Simulation summary

- MgSc2B6 in P6/mmm, (10-10) surface, 4.7 Å film: WC work function 3.84 eV
- monoclinic intermetallic Ca$_2$Zn$_3$Al(010) surface in Cm, monoclinic, 4.5 Å film: LDA (remark: doubtful: it includes the strain energy of another functional's geometry) surface energy γ 1.06 J/m²
- monoclinic K$_2$BaThS$_4$ (potassium barium thorium sulfide) in P2/m, monoclinic, substitutional Nb on the Th site, 1 in 4: DD-r2SCANH (remark: doubtful) theoretical largest eigenvalue gap in the neighborhood of the Fermi level 2.993 eV
- cubic La$_4$SeS$_3$ in Pm$\bar{3}$m, cubic: r2SCAN+D3(BJ)-ATM enthalpy of formation -2.45 eV per atom